First-principles data

MgCuZn4O6 (P3); r2SCAN; net magnetic moment μ 0.08 μB/atom
MgAg2MoSe4 (I-4); PBEsol (remark: not the ground state); net magnetic moment μ 0.24 μB/atom